First-principles data

compound; space group; theory; remark; mixing energy relative to Pb6Sn2Se3Te5 and Pb6Zn2Se3Te5 in the Amm2 structure [meV/atom]
SnZnPb6Se3Te5; Amm2; GFN1-xTB (tight binding); doubtful: the cell and its end members may not have kept one structure; -21.70